First-principles data

At the ωB97M-V//ωB97X-D3(BJ) level, the reactant complex of the gas-phase ligand exchange Cu(acac)2 + BCl3 → Cu(acac)Cl + BCl2OC(CH3)(CHC(CH3)(O)) (doublet; acac: acetylacetonate) (remark: not checked against measurements) shows an enthalpy change from the free reactants at 298 K of -73.5 kJ/mol. At the ωB97M-V//ωB97X-D3(BJ) level, the precursor complex for the gas-phase IrH(CO)4 + SiCl2 → Ir(SiHCl2)(CO)4 insertion (multiplicity = 1) (remark: not checked against measurements) shows an enthalpy change from the free reactants at 298 K of -19.3 kJ/mol. According to ωB97M-V//ωB97X-D3(BJ), an intermediate of the gas-phase ligand exchange Pt(CH3)2(cod) + SiH2Cl2 → PtH(CH3)(cod) + SiHCl2CH3 (singlet, whose only reacting bonds are the old Pt-C and the new Pt-H; cod: 1,5-cyclooctadiene) (remark: not checked against measurements) has an enthalpy change from the free reactants at 298 K of -26.4 kJ/mol. At the PBE0-D3(BJ)//ωB97X-D3(BJ) level, the initial complex formed between Al(CH3)2Cl and CH3SH in the gas phase before protolytic cleavage to Al(CH3S)(CH3)2 and HCl (multiplicity = 1) (remark: not checked against measurements) shows an enthalpy change from the free reactants at 298 K of -74.8 kJ/mol.